We ran r²SCAN with HSE06 band edges on Cl on O's site in CaAl2O4 [P21/c] (site 4e at 0.49 0.66 0.56) and found that its transition level above valence band (+1/-1) is 5.39 eV and its transition level below conduction band (+1/-1) is 0.87 eV.
We ran r²SCAN with HSE06 band edges on V_P in Cd2 Ge1 P4 Si1 [I-4] (defect formation energy minimized over growth conditions) and found that its formation energy with Fermi level in mid gap is 2.01 eV.
We ran r²SCAN+rVV10 with HSE06 band edges on N vacancy in C14H14N12O6Zn [P-1] (site 2i at 0.0 0.1 0.24) (remark: further charges may be stable) and found that its zero phonon line (hole capture at charge -1) is 2.81 eV, its relaxation energy (hole capture at charge -1) is 0.41 eV, its mean phonon energy (hole capture at charge -1) is 127 meV, its classical barrier to nonradiative capture (hole capture at charge -1) is 3.48 eV, its emission peak if radiative (hole capture at charge -1) is 2.40 eV and its emission width at 300 K (hole capture at charge -1) is 0.54 eV.
When the (0001) surface plane of Ga1 Pt1 Sc4 Zn2 [R-3m] (top layer a half layer of Zn, then Sc) is calculated with r²SCAN, the work function is 3.71 eV.
When As_C-Mg_C in diamond (C) is calculated with HSE06, the transition level above valence band (+1/0) is 2.38 eV, the transition level below conduction band (+1/0) is 2.92 eV, the transition level above valence band (0/-1) is 3.24 eV and the transition level below conduction band (0/-1) is 2.06 eV.
When a neutral Tl vacancy in Tl3Pm2ErTe6 [C2/m] (site 2a at 0 0 0, Tl-rich) is calculated with r²SCAN+rVV10, the unrelaxed formation energy is 0.72 eV.
We ran HSE06 on the (1 0 1) surface plane of ordered Mg0.5Cd0.5Te [Pm] (top layer MgTe (out of MgCdTe2), then MgCdTe2, from the bulk band edges) and found that its ionization energy is 5.25 eV.
We ran r²SCAN+rVV10 with HSE06 band edges on Se vacancy in NbSe2Cl2 [P-1] (site 2i at 0.27 0.45 0.15, in the growth that favours it most) (remark: further charges may be stable) and found that its formation energy with Fermi level in mid gap is 0.26 eV.
We ran r²SCAN on the (110) surface of YAlO3 [Cmcm] (ending in AlO over Y2AlO3) and found that its empty surface states below conduction bottom is 0.44 eV and its tensile surface stress averaged over directions is 1.1 N/m.
We ran r²SCAN with HSE06 band edges on V_O in ordered Mg0.75Zn0.25O [Cm] (at (0.3, 0, 0.3), Wyckoff 2a) (remark: further charges may be stable) and found that its zero phonon line (hole capture at charge +1) is 2.20 eV, its relaxation energy (hole capture at charge +1) is 1.24 eV, its mean phonon energy (hole capture at charge +1) is 39 meV, its lower bound on the Huang Rhys factor (hole capture at charge +1) is 31.9, its classical barrier to nonradiative capture (hole capture at charge +1) is 0.19 eV and its emission peak if radiative (hole capture at charge +1) is 0.96 eV.
When N on O's site in LiGeBO4 [I-4] is calculated with r²SCAN with HSE06 band edges, the emission width at 300 K (hole capture at charge -1) is 0.81 eV.
When the (011) surface of BaNd2CoO5 [Immm] (ending in half a plane of Ba over O, from the bulk band edges) is calculated with HSE06 (remark: 4f levels left out), the electron affinity is 0.32 eV.